First-principles data

| Compound | Symmetry | Theory | L* | a* value | b* value | CIE 1976 a,b chroma |
|---|---|---|---|---|---|---|
| Y2Rh12Si7 | P-3, no. 147 | r2SCAN | 80 | 0.00 | 4 | 4 |
| YCu2 | Imma, no. 74 | r2SCAN | 83 | 7 | 15 | 17 |
| Sc6Ir5Cu | Immm | r2SCAN | 76 | 3 | 21 | 21 |
| ErCoIn5 | P4/mmm, no. 123 | r2SCAN | 84 | -4 | 2 | 5 |
| Hf3Au2In3 | P-62m | r2SCAN | 77 | 6 | 1 | 6 |
| Z-phase CrNbN | - | r2SCAN | 76 | -1 | -3 | 3 |
| K2CoBr6 | R-3m, no. 166 | r2SCAN+U+rVV10 | 34 | -1 | -22 | 22 |
| Rb2AgCuBr4Cl2 | I4/mmm, no. 139 | r2SCAN+U+rVV10 | 44 | 0.00 | 22 | 22 |
| HfTaSb | I4/mmm, no. 139 | r2SCAN | 76 | -3 | 3 | 5 |
| Sr2CuIn3 | Cm | r2SCAN | 81 | -1 | 6 | 6 |
| MnAgAuAl | F-43m, no. 216 | r2SCAN | 71 | 20 | -2 | 20 |
| SrMgAu2Ga | I-4m2 | r2SCAN | 88 | 0.00 | 14 | 14 |